r2SCAN meta-GGA run on tetragonal V5Ru4Co [P4/mmm] finished: R(589 nm) = 57.77 %, index of refraction at 589 nm = 4.558, extinction coefficient at 589 nm = 3.505, index of refraction at 193 nm = 0.821, extinction coefficient at 193 nm = 2.767